First-principles data

Within one-shot HSE06 on r2SCAN+rVV10 orbitals and geometries, a free-standing (-111) film of 6 cation layers cut from monoclinic (P21/c) ZrO2 (bare, doped with 2 Sc for Zr and 1 O vacancy per 44 Å² cell, dopants in the outermost cation layer) (remark: not checked against measurements) is found to have a scandium dissolution energy (bixbyite Sc₂O₃ in, monoclinic ZrO₂ out) of 0.164 eV per Sc. a free-standing (10-10) film of 6 cation layers cut from wurtzite (P63mc) GaN (2×1 cell, bare, doped with 1 Sc for Ga per 33 Å² cell, dopants in the second cation layer) was studied in PBEsol on r2SCAN+rVV10 geometries (remark: not checked against measurements), where its solution energy (taking up rock-salt ScN and giving off wurtzite GaN) equals 1.047 eV per Sc and its doping-induced change in the vacuum level difference (dopant-side surface minus opposite surface) equals -0.20 eV. Within PBEsol on r2SCAN+rVV10 geometries, a free-standing (100) film of 6 cation layers cut from polar orthorhombic (Pca21) HfO2 (polar axis c, 1×2 cell, bare, doped with 2 Sc for Hf and 1 O vacancy per 51 Å² cell, dopants in the outermost cation layer) (remark: not checked against measurements) is found to have a scandium dissolution energy (bixbyite Sc₂O₃ in, monoclinic HfO₂ out) of -0.098 eV per Sc and a doping-induced change in the vacuum level difference (dopant-side surface minus opposite surface) of -0.43 eV. a free-standing Hf₀.₅Zr₀.₅O₂ slab (parent phase: monoclinic P21/c, orientation: (1̄11), cation layers: 6) (Hf/Zr alternate-plane ordering, clean, 2 Sc-for-Hf substitution and 1 V_O per 44 Å² surface unit cell, dopants in the surface cation plane) was studied in LDA on r2SCAN+rVV10 geometries (remark: not checked against measurements), where its scandium dissolution energy (bixbyite Sc₂O₃ in, monoclinic HfO₂ out) equals 0.064 eV per Sc and its doping-induced change in the vacuum level difference (dopant-side surface minus opposite surface) equals -0.78 eV. the 7-cation-layer α-Al₂O₃(0001) slab (corundum, R3̄c) in vacuum (Sc-doped, 1 Sc for Al per 78 Å² cell, dopants in the second cation plane, bare, 2 × 2 lateral supercell, indexing cell 4.8 × 4.8 × 13.0 Å) was studied in LDA on r2SCAN+rVV10 geometries (remark: not checked against measurements), where its solution energy (taking up bixbyite Sc2O3 and giving off corundum) equals 0.817 eV per Sc and its doping-induced change in the vacuum level difference (dopant-side surface minus opposite surface) equals -0.10 eV.